Computed values

Li1 Lu1 Rh1 Sb1 [Imm2] by HSE06 => computed band gap 0.9 eV
BaInSb [Pnma] by r²SCAN => formation energy from the elements -0.9 eV/atom
tetragonal H4NI, two-dimensional crystal, 2 layers thick by HSE06+D3 => computed Eg^dir 5.141 eV
Cr3Si (trichromium silicide) [Pm-3n] by r²SCAN => DOS within ~0.4 eV of EF 0.647 states/eV per atom
scheelite-type strontium molybdate(VI), Co_Mo, 25% Co substitution by PBEsol => cell spin magnetic moment 1 Bohr magnetons, largest atomic spin magnetic moment 0.495 Bohr magnetons
F6 Fe1 Li1 Ra1(11-20) [P312], 5.3 Å slab by r²SCAN+rVV10 (remark: doubtful: it includes the strain energy of another functional's geometry) => specific surface energy 0.5 J m-2
F1 Mn1 Ra1 Sb1(101) [P4/nmm], 8.2 Å slab by r²SCAN (remark: not the ground state) => DOS within ~0.2 eV of EF 0.247 states/eV per atom, spin polarisation near the Fermi level -81.37 %, largest atomic spin magnetic moment 4.544 Bohr magnetons
Sc3Pt2, (10-10) film, about 12 Å thick, with Ag for the outermost Pt by HSE06 => DOS within ~0.2 eV of EF 0.423 states/eV per atom
Zn2InAl2 [I4/mmm], (100) surface, 7.9 Å film by HSE06 => electron work function 4.4 eV
rhombohedral lanthanum gallium oxide [R-3c], Hg_Ga, substitution level 1/6 by SCAN+rVV10 (remark: doubtful: it includes the strain energy of another functional's geometry) => substitution energy E_sub 7.0 eV
Ba2 Ca1 Fe1 O6 [Fm-3m], V_Ba^0, supercell of 30 atoms by r²SCAN (remark: doubtful) => cell spin magnetic moment 14 Bohr magnetons
Al6 Ba2 Cu1 Pd1 [R-3m], Sr_Ba, substitution level 1/8 by HSEsol+SOC => DOS within ~0.4 eV of EF 0.231 states/eV per atom
In2 P4 Sr3(001) [Pnnm], 8.6 Å slab by HSE06 => ionization potential (IP) 4.3 eV
Al1 Au3 Ga2(001) [Pmmn], 10.5 Å slab by r²SCAN => specific surface energy 0.7 J m-2
Bi2 O6 U1 [P-3m1] by HSE06 => V/N 14 Å³/atom
Mo1 V4 Zr1 [F-43m], Vac_V^0, supercell size: 24 atoms, reference: pure elements by MACE-MPA-0 (machine-learned potential) => energy of formation 2.2 eV